HSE06 run on CaHgSn (P63mc), (10-10) surface, 16.6 Å film finished: calculated band gap Eg = 0.00 eV
HSE06 run on PtY₆Te₃S₂ (C2/m, no. 12), Br-for-S substitution, 1/8 substitution (remark: doubtful: it includes the strain energy of another functional's geometry) finished: substitution energy E_sub = 1.89 eV
PET-OMat-S (machine-learned potential) run on Sn₄Ge₄SeSTe₆ (Pm, no. 6) finished: θD from the mean sound velocity = 177.4 K
rVV10 run on BiSb3Se4Te2 (Cm), sheet, 3 layers (remark: doubtful) finished: CBM depth below vacuum = 5.05 eV
r2SCAN run on YHfZn2 (P4/mmm) finished: electronic DOS in a window of about ±0.4 eV centered on the Fermi energy = 0.621 states/eV per atom
HSE06 run on PdNa₂H₄(101) slab (I4/mmm, no. 139), thickness t = 12.3 Å finished: surface formation energy = 0.18 J m⁻²
HSE06 run on InCu₃(0001) slab (P6₃/mmc, no. 194), thickness t = 6.4 Å finished: calculated band gap Eg = 0.00 eV
PBEsol run on Cu8In (I4/mmm) finished: electronic DOS in a window of about ±0.2 eV centered on the Fermi energy = 0.319 states/eV per atom, isotropic shear modulus μ (Hill approximation) = 48.01 GPa, Young's modulus (Voigt–Reuss–Hill average) = 130.1 GPa, single-crystal elastic constant C11 = 231.7 GPa, single-crystal elastic constant C12 = 86.68 GPa, single-crystal elastic constant C13 = 131.2 GPa
r2SCAN+rVV10 run on Pb₅SSe₂Te₂ (Immm, no. 71), neutral Se-on-Pb antisite defect (next to 2 S and 4 Te), calculated in a cell of 30 atoms finished: calculated largest energy gap near the Fermi level = 0.489 eV, calculated E_gap (HOMO-LUMO) = 0.489 eV
HSE06 run on pyrochlore Ta₂Ca₂O₇, Bi-for-Ta substitution, 1/8 substitution finished: calculated E_gap (HOMO-LUMO) = 2.175 eV
PET-MAD-S 1.6 (machine-learned potential) run on PoGa₂Se₄ (I4/m, no. 87) finished: B0 = 23 GPa
LDA run on Ir₃Hf₂Mg(101) slab (P4/mmm, no. 123), thickness t = 6.0 Å finished: electron work function = 3.61 eV
r2SCAN run on rutile (TiO₂), Rh-for-Ti substitution, 1/16 substitution finished: net spin magnetisation per cell = 1 μB, largest local magnetic moment (spin contribution) = 0.538 μB
r2SCAN run on In₅P₂AsSb₂(100) slab (Imm2, no. 44), thickness t = 4.4 Å finished: avg. NN distance rNN = 2.572 Å, vertical distance between the film's topmost and bottommost nuclei = 3.226 Å, shortest interatomic distance d_min = 2.492 Å
HSE06 run on NaCl-type GaTe, In-for-Ga substitution, 1/27 substitution (remark: doubtful) finished: electronic DOS in a window of about ±0.4 eV centered on the Fermi energy = 0.430 states/eV per atom
MACE-MPA-0 (machine-learned potential) run on ZnY₄Se₃ (Pm-3m, no. 221), Ni-for-Zn substitution, 1/4 substitution finished: substitution energy E_sub = 0.18 eV
PBEsol run on PtCo₂(100) slab (C2/m, no. 12), thickness t = 3.9 Å finished: surface formation energy = 2.58 J m⁻²
PBEsol run on Cr₂Zr₂HfN₅ (C2/m, no. 12) finished: lowest Γ-point phonon frequency excluding acoustic modes (imaginary reported as negative) = 136.6 1/cm
r2SCAN+rVV10 run on PdHfTe₄ (P-3m1, no. 164), P-for-Te substitution (next to 3 Pd), 1/16 substitution finished: substitution energy E_sub = 0.78 eV
TM run on AlPt₄Sc₂Ge (Amm2, no. 38), neutral Al-on-Pt antisite defect (next to 1 Al, 2 Ge, 4 Pt and 4 Sc), 24-atom simulation cell, with respect to the elemental phases (remark: doubtful: it includes the strain energy of another functional's geometry) finished: ΔEf = 1.06 eV
HSE06 run on Cs₃GeF₇ (P4/mbm, no. 127) finished: calculated largest energy gap near the Fermi level = 6.924 eV, calculated E_gap (HOMO-LUMO) = 6.924 eV
PBEsol run on Ag₃Rb₃As₂ (R-3m, no. 166) finished: formation enthalpy = -0.32 eV/atom
r2SCAN+rVV10 run on Y5ScN6 (C2/m) finished: calculated band gap Eg = 0.50 eV
OFR2 run on Sn2Si9C (P3m1), neutral Si vacancy (site 1 of 9), 36-atom cell, from the pure elements (remark: doubtful: it includes the strain energy of another functional's geometry) finished: ΔEf = 1.10 eV